Simulation summary

compound	space group	case	measured	method	remark	result
Pt3CaSi	I4mm	(100) slab, 8.0-Å-thick slab	-	HSE06	-	surface energy 1.44 J/m²
InAgMgCaSe4	I-4	-	-	N12	-	longitudinal speed of sound in a polycrystal 3.599 km/s; transverse speed of sound in a polycrystal 1.552 km/s; elastic Debye temperature 170.6 K
Sc5GeS4	I4/m	(110) surface, 11.7 Å film	-	r2SCAN+D3(BJ)-ATM	-	surface energy 1.12 J/m²
ZrHf2C2N	P-3m1	(10-10) slab, 8.4-Å-thick slab	-	HSE06	doubtful: it includes the strain energy of another functional's geometry	surface energy 4.11 J/m²
Nb2SC MAX phase	P63/mmc	-	-	AM05	doubtful: it includes the strain energy of another functional's geometry	energy of formation -0.93 eV per atom
Sr2MgS2I2	I4/mmm	-	-	GGA-PBEsol	-	hole mass (harmonic mean over directions) 0.743 m_e; shear modulus (Hill average) 19.14 GPa; Young's modulus (Hill average) 49.33 GPa; elastic constant C11 79.13 GPa; elastic constant C12 29.18 GPa; elastic constant C13 19.35 GPa
AlIn4Sb5	I-4m2	(100) slab, 6.9-Å-thick slab	-	LDA	-	ionization potential 4.82 eV
AuSr2N	P21/m	-	-	PET-OMat-S (machine-learned potential)	-	shear modulus (Hill average) 22.84 GPa; Young's modulus (Hill average) 58.47 GPa; Poisson's ratio (Hill average) 0.280; longitudinal speed of sound in a polycrystal 3.356 km/s; transverse speed of sound in a polycrystal 1.855 km/s; elastic Debye temperature 212.9 K
Sc4SeS3	Cmmm	phosphorus substitutional on sulfur (site 1 of 2), on 1 of 12 sublattice sites	-	r2SCAN+SOC	-	density of states within about 0.4 eV of the Fermi level 0.474 states/eV per atom
ScYB4	P6/mmm	zirconium substitutional on yttrium, on 1 of 9 sublattice sites	-	LDA	-	density of states within about 0.4 eV of the Fermi level 0.317 states/eV per atom
Ga2Zn2SrBa2	R-3m	(11-20) slab, 9.0-Å-thick slab	-	r²SCAN	-	mean distance to the nearest neighbour 2.852 Å; distance between the film's outermost nuclei 7.294 Å; shortest distance between two atoms 2.469 Å
Rh5V4	I4/mmm	(110) slab, 11.3-Å-thick slab	-	LDA	-	calculated band gap 0.00 eV
CuSr2O2Cl	R-3m	-	-	r²SCAN	-	calculated widest gap near the Fermi level 2.863 eV; calculated gap between filled and empty levels 2.863 eV
SnCs2Cl2I2	I4/mmm	(100) slab, 13.8-Å-thick slab	bulk SnCs2Cl2I2 (I4/mmm): optical gap 2.62 eV (powder, diffuse reflectance)	HSE06	-	calculated band gap 2.53 eV
CoPd2Ni4	R3m	(11-20) surface, 6.4 Å film	-	optPBE-vdW	-	net moment 0.75 μB per atom
CsRbCd2P2	P-3m1	(11-20) surface, 4.4 Å film	-	GGA-PBEsol	-	surface energy 0.37 J/m²